Simulation summary

lead chloroiodide [#129] by r2SCAN, of the electrons alone => refractive index anisotropy (Δn) 0.098, refractive index (RI) 2.570
Na3LuSb2F12 [#143] by an optimally tuned hybrid with spin-orbit coupling => theoretical band-gap energy 7.88 eV
calcium silicon nitride [#122] by PBEsol => net magnetic moment μ 0.00 Bohr magnetons per atom
Hf3N2S [#160] by r2SCAN => formation enthalpy -1.62 eV/atom
Na5AlS4 [P-42m] by HSE06 => net magnetic moment μ 0.00 Bohr magnetons per atom
Na2BeSiO4 [#82] by HSE06 => high-frequency dielectric constant ε∞ 2.48, lowest zone-centre optical mode frequency 127 1/cm, highest phonon frequency at Γ with the non-analytical term correction 1052 1/cm, reciprocal effective permittivity for polarons (1/ε∞ − 1/ε0) 0.273
cesium beryllium borate fluoride [#155] by at 0 K, r2SCAN => maximum clamped Pockels coefficient r^S 0.42 pm/V, highest ratio of constant-strain n³r to relative permittivity along the field 0.29 pm/V, n³r^S in the optimum orientation 1.5 pm/V
Ba2TaSbO6 [#225] by r2SCAN+rVV10 => ¹²¹Sb quadrupole coupling constant 0.00 mm/s
B2 LuAu by r2SCAN => mass density 14.36 g/cm³, ΔE vs. competing phases 17 meV atom⁻¹, atomisation energy per atom 4.79 eV/atom, density of states at the Fermi energy 0.45 per eV per atom
MgIBr [#156] by rev-vdW-DF2 => volume 30.5 Å³ per atom
TmAgSn [P-62m] by r2SCAN => volume 22.8 Å³ per atom
Ba2AuInO5 [#123] by HSE06 => theoretical band-gap energy 1.93 eV